Computed values

At the LAK on r²SCAN geometries level, an O atom (neighbours Ga at 1.85 Å (which has 4 O), Zn at 1.89 Å (3 O), Zn at 1.97 Å (4 O); 2.65 Å from the defect) at interstitial H (charge 0; as H on metal; nearest metals Zn at 1.7 Å, Zn at 1.7 Å, Ga at 3.1 Å, Ga at 3.2 Å and Zn at 3.4 Å) in amorphous-phase InGaZnO4 (remark: a learned potential made the glass; the structure isn't a minimum in HSE06; this form is never the stable one in HSE06) shows an isotropic hyperfine interaction constant of the ¹⁷O nucleus of -12.8 MHz, a smallest-magnitude principal component of the oxygen-17 hyperfine interaction of 0.9 MHz, a ¹⁷O hyperfine coupling Ayy (intermediate-magnitude principal value) of 1.1 MHz and a ¹⁷O hyperfine tensor eigenvalue of greatest magnitude of -40.5 MHz.